HfGeO₄ (space group P4̄2₁m, tetragonal), +1.2% biaxial strain in the (001) plane / PW91 / me* 0.41 m₀
AgCrZrS₄ (space group P2/m, monoclinic) / PBE / volume per atom 20.7 Å3/atom
TaPtSe₄ (space group P2/m, monoclinic) / optB88-vdW / density of states within about 0.2 eV of the Fermi energy 0.556 states/eV per atom
In₂GaN₃ (space group Cm, monoclinic), -1% biaxial strain in the (010) plane / PBEsol / longest In–X distance (X = first-shell neighbor) 2.180 Å / out-of-plane strain normal to (010) 0.860 %